Computed values

When the (011̄2) SnInCl₃ surface (R3̄, No. 148) is calculated with DD-RSH-CAM, as a correction to r2SCAN+rVV10, the EA (DD-RSH-CAM) is 2.23 eV and the DD-RSH-CAM ionization potential of the most stable surface is 6.32 eV.